Simulation summary

Task: estimate the MACE-MPA-0 (machine-learned potential) result for Pd2GeSi2 (I4/mmm) (remark: doubtful: it relaxed to a cell whose proportions differ from the given one's by over 8%).
Answer: formation energy -0.25 eV atom⁻¹

Q: What does PBEsol give for Pb2SSe (P4/mmm)?
A: The formation energy is -0.55 eV atom⁻¹.

Task: estimate the r2SCAN result for lead zirconate (P4mm) (remark: doubtful: it includes the strain energy of another functional's geometry).
Answer: formation energy -2.78 eV atom⁻¹

Q: What does optB88-vdW give for NbMo3S8 (Pm) (remark: doubtful: it includes the strain energy of another functional's geometry)?
A: The formation energy is -0.99 eV atom⁻¹.

Task: estimate the PBE result for Li2MgIn (Fm-3m).
Answer: formation energy -0.24 eV atom⁻¹

Task: estimate the LDA result for Sr2ZrPbO6 (C2/m) (remark: doubtful: it includes the strain energy of another functional's geometry).
Answer: formation energy -2.90 eV atom⁻¹

Task: estimate the SevenNet-l3i5 (machine-learned potential) result for GaScInN3 (P3m1).
Answer: formation energy -0.52 eV atom⁻¹

Q: What does MACE-MPA-0 (machine-learned potential) give for In2GaAlO6 (R3)?
A: The formation energy is -2.11 eV atom⁻¹.

Q: What does r2SCAN give for Ti7V (P-6m2) (remark: doubtful: it includes the strain energy of another functional's geometry)?
A: The formation energy is 0.08 eV atom⁻¹.

Q: What does PBE+U give for Ba5Fe2Cr3O14 (Cm)?
A: The formation energy is -2.49 eV atom⁻¹.

Task: estimate the PBEsol result for V2O2Se (I4_1md).
Answer: formation energy -1.52 eV atom⁻¹

Q: What does r2SCAN give for MgCdZn2O4 (Pm)?
A: The formation energy is -1.83 eV atom⁻¹.

Task: estimate the RPBE result for CdC2Se2 (Pc) (remark: doubtful: it includes the strain energy of another functional's geometry).
Answer: formation energy 0.96 eV atom⁻¹

Q: What does PBE give for RuCoNi2B4 (Pm)?
A: The formation energy is -0.29 eV atom⁻¹.

Q: What does MACE-MPA-0+D3(BJ) (machine-learned potential) give for YSc3GaN5 (R3m)?
A: The formation energy is -1.64 eV atom⁻¹.

Task: estimate the PBE result for Cd4SSeTe2 (P4/mmm).
Answer: formation energy -0.32 eV atom⁻¹

Q: What does MACE-MPA-0 (machine-learned potential) give for AgCu5Sn2 (Pm)?
A: The formation energy is 0.03 eV atom⁻¹.

Q: What does PBE give for V6Ni6C (Fd-3m)?
A: The formation energy is -0.19 eV atom⁻¹.

Task: estimate the r2SCAN result for ordered Hg0.5Zn0.5S (P3m1).
Answer: formation energy -0.57 eV atom⁻¹

Task: estimate the PBE result for Co2Al3Sn (Fd-3m).
Answer: formation energy -0.22 eV atom⁻¹

Q: What does PET-OMat-S (machine-learned potential) give for IrCo2Ni (Pmm2)?
A: The formation energy is 0.02 eV atom⁻¹.

Q: What does LAK give for ordered W0.5Mo0.5N (Pmc2_1) (remark: doubtful: it includes the strain energy of another functional's geometry)?
A: The formation energy is -0.28 eV atom⁻¹.

Q: What does rVV10 give for WV3S4Te4 (P3m1)?
A: The formation energy is -0.50 eV atom⁻¹.

Task: estimate the MACE-MPA-0 (machine-learned potential) result for TiSn2S6 (P-3m1) (remark: doubtful: it includes the strain energy of another functional's geometry).
Answer: formation energy -0.64 eV atom⁻¹